YSc2In2N5 [R-3m] (-0.75% biaxial strain in the (0001) plane) was studied in r2SCAN meta-GGA (remark: without LO-TO splitting), where its highest optical phonon frequency at Γ equals 629 1/cm.
Y5Ag [P4/mmm] was studied in HSE06 hybrid DFT (remark: doubtful: it includes the strain energy of another functional's geometry), where its formation energy equals -0.1 eV per atom.
K2CuIrH6 [P-3m1] (-0.5% biaxial strain in the (0001) plane) was studied in r2SCAN meta-GGA, where its lowest zone-center optical phonon frequency (negative if imaginary) equals -50.46 1/cm.
KLiZnTe2 [P3m1] was studied in DFT (PBEsol), where its volume equals 29 Å^3/atom.